First-principles data

r2SCAN predicts that Rh substituting for Sn in rock-salt SnSe [Fm-3m] (1 in 27) has a substitution energy of 1.5 eV.

TASK gives a Cd(In) center in InB3P2As2 [Amm2, No. 38] (16.7% Cd doping) a density of states within about 0.4 eV of the Fermi level of 0.058 states/eV per atom.

r2SCAN gives the (11-20) surface of LaRuCo2 [R3m] (6.2 Å film) a density of states within about 0.2 eV of the Fermi level of 0.653 states/eV per atom, a spin polarisation near the Fermi level of -21.13 % and a largest spin moment on one atom of 2.074 μB.

r2SCAN predicts that a (101)-oriented surface of MnCo4 [I4/m, No. 87] (film thickness 8.7 Å) has a density of states within about 0.2 eV of the Fermi level of 0.777 states/eV per atom, a spin polarisation near the Fermi level of -65.52 % and a largest spin moment on one atom of 3.592 μB.

HSE06 predicts that V5Al3 [I4/mmm] has a density of states within about 0.2 eV of the Fermi level of 0.514 states/eV per atom.

vdW-DF-cx predicts that Mo substituting for Ag in Ag2CdGeS4 [Pmn21] (1 in 8) (remark: doubtful: it includes the strain energy of another functional's geometry) has a substitution energy of 2.0 eV.

PBEsol+SOC predicts that an Ag(Cu) center in Mg5CuO6 [C2/m, No. 12] (site fraction 1/4) (remark: doubtful: the run may have ended in a false, metastable or unconverged electronic or spin state) has a largest spin moment on one atom of 0.562 μB and a largest orbital moment on one atom, in size of 0.039 μB.

HSE06 predicts that a Ni(C) center in Si2CN4 [Aea2, No. 41] (25% Ni doping) has a lattice constant a of 5.516 Å, a lattice constant b of 14.12 Å, a lattice constant c of 4.862 Å, a mean distance from the doped site to its 2 nearest neighbours of 1.579 Å and a change in volume per atom of 1.763 %.

PBEsol predicts that the (100) surface of Lu2Te3 [Fddd] (8.4 Å film) has a calculated band gap of 0.8 eV.

HISS predicts that SnGeIn4Te8 [C2/m, No. 12] (remark: doubtful: the cells may differ in a second way, such as a distortion that only some of them made, so their differences needn't come from the stated change) has a calculated band gap of 0.0 eV.

HSEsol gives a V(Ta)^{0} center (site 1 of 2) in NaBa2Ta3O9 [P-3m1, No. 164] (supercell of 30 atoms) a density of states within about 0.4 eV of the Fermi level of 0.328 states/eV per atom.

r²SCAN+SOC predicts that Ca2Pt4Ga3Al [P-4m2, No. 115] has a density of states within about 0.4 eV of the Fermi level of 0.390 states/eV per atom.